DFT results

EAM (force field) predicts that TiPtAl₂ in Pmc2₁ has a lowest optical phonon at the zone centre (negative if imaginary) of 65.35 cm⁻¹.